Formula	Space group	System	Theory	Remark	Highest optical phonon frequency at Γ [cm⁻¹]
ScPdGa intermetallic	P63/mmc	-	r²SCAN	without LO-TO splitting	272
FePd7 intermetallic	Fm-3m	-	r²SCAN	without LO-TO splitting	237
TiV5	Cmmm	-	MACE-MPA-0 (machine-learned potential)	without LO-TO splitting	243
Ti3V3C4 (titanium vanadium carbide)	P3m1	-	PET-OMat-S (machine-learned potential)	without LO-TO splitting	672
YZr2Au4Zn intermetallic	R-3m	-	MACE-MPA-0 (machine-learned potential)	without LO-TO splitting	173
N2 Pb1 Si1 Ti4	P-6m2	-	PET-OMat-S (machine-learned potential)	without LO-TO splitting	547
Al1 Cu3 Pt2 Ta1 Ti1	Pmm2	-	MACE-MPA-0 (machine-learned potential)	without LO-TO splitting	313
Fe3Co3Pd2 intermetallic	Fmmm	-	PBEsol	without LO-TO splitting	303
C9H5N	P-1	at 1 GPa	rVV10	without LO-TO splitting	3136
Bi2 C15 O15 W3	P-1	at 2 GPa	r2SCAN+rVV10	without LO-TO splitting	2137
RuPt4Zn intermetallic	P4/mmm	-	PBEsol	without LO-TO splitting	227
ScPt2Zn2	P4/mmm	-	PBEsol	without LO-TO splitting	240